Calculated properties

Task: estimate the r²SCAN result for BaPt2GaSi in P4/nmm.
Answer: modulus of rigidity 16.5 GPa, elastic modulus 46.9 GPa, transverse contraction ratio 0.42, volumetric mass density 10.2 g cm⁻³, incompressibility K 101 GPa and A^U 14

Task: estimate the r²SCAN result for ordered TiRhCuIn0.5Al0.5 in No. 115.
Answer: interband ε2 at 0.5 eV 34, interband ε2 at 0.75 eV 12, interband ε2 at 1 eV 25, interband ε2 at 1.25 eV 28, interband ε2 at 1.5 eV 31 and interband ε2 at 2 eV 20

Task: estimate the r²SCAN result for ErInPt4 in No. 216 (remark: metallic, and in good metals electrons carry most of the heat).
Answer: B/G ratio 3.03, longitudinal sound velocity vL 4.02 km/s, shear sound velocity 1.92 km/s, average sound speed v_avg 2.16 km/s, Debye temp. 246 K and amorphous limit of the lattice thermal conductivity 0.64 W/m-K

Q: What does r²SCAN give for Sr5Pt2Ga5 in C2/m?
A: The shortest Pt–Ga bond length is 2.51 Å, the minimum Ga–Ga interatomic distance is 2.95 Å, the shortest Sr–Pt bond length is 3.15 Å and the shortest Sr–Ga bond length is 3.25 Å.

Task: estimate the r²SCAN result for LaSeF in P-6m2.
Answer: electron DOS mass mde 0.41 mₑ, effective conduction band density of states (300 K) 6.6e+18 cm⁻³, ΔE to next CB 1.54 eV, effective mass of holes 1.2 mₑ, valence band DOS mass 1.9 mₑ and effective density of states for holes at room temperature 6.6e+19 cm⁻³

Q: What does r²SCAN shifted to the HSE06 gap give for ErO2SeTm in No. 11 (remark: 4f levels left out)?
A: The photon energy hν at the 1 per micron onset of direct absorption is 3.92 eV, the calculated onset–gap separation (E_onset − E_gap) is 0.13 eV, the photon energy hν at the 10 per micron onset of direct absorption is 4.57 eV, the 589 nm absorption coefficient due to k-conserving transitions is 0.00 per μm and the ideal solar cell efficiency for a 0.5 μm thick absorber with direct absorption only is 0.1 %.

Task: estimate the r²SCAN result for Ga3GeNa3O8 in No. 166.
Answer: conduction-band effective mass parallel to the ab plane 0.32 mₑ and electron effective mass along c 0.45 mₑ

Task: estimate the r²SCAN result for CsRbCN2 in Cm.
Answer: magnitude of the Rb quadrupole coupling constant 6.19 MHz, maximum rubidium nuclear quadrupole resonance (NQR) frequency 3.27 MHz, principal EFG component Vzz at the C site -3.83 ×10²¹ V/m² and EFG asymmetry parameter η at the C site 0.02